Computed values

| Crystal | Space group | Theory | Cell volume per atom [Å^3/atom] |
|---|---|---|---|
| CsK3Se2S4 | Cm | PET-OMAD-S+D3(BJ) (machine-learned potential) | 26.3 |
| HgMgSeTe | R3m, #160 | MACE-MPA-0+D3(BJ) (machine-learned potential) | 30.9 |